Simulation summary

Within r2SCAN meta-GGA, hexagonal ZrRh$_6$SiB$_3$ in P-6m2 is found to have a volume of 12.3 Å³/atom.